Simulation summary

## Cu2GaAlS4 (space group I-4), (100) surface
r²SCAN results
surface energy γ: 1.0 J m⁻²